First-principles data

[r2SCAN on HSE06 geometries] 3C-SiC (F-43m), B on C's site next to B on Si's site, 3C polytype, charge +1, spin 1/2, about Cs symmetry, nucleus: C with 4 Si at 1.87 to 1.89 Å, 3.1 Å from the atom with the most spin, mean of 2 alike (remark: probably depends on the cell's size; in a test radical the isotropic part was over 25% off the all-electron value): isotropic ¹³C hyperfine coupling constant = 3.35 MHz, dipolar part of the ¹³C hyperfine interaction, (A∥ − A_iso)/2 = 2.49 MHz
[DD-PBE0 on HSE06 geometries] cubic diamond (carbon), N–Si defect pair (N_C–Si_C), charge 0, spin 1/2, about Cs symmetry, nucleus: C with 4 C at 1.53 to 1.55 Å, 2.34 Å from the atom with the most spin, mean of 2 alike: isotropic ¹³C hyperfine coupling constant = 38.2 MHz, dipolar part of the ¹³C hyperfine interaction, (A∥ − A_iso)/2 = 3.28 MHz, site spin magnetisation (Voronoi-cell integration) = 0.031 electrons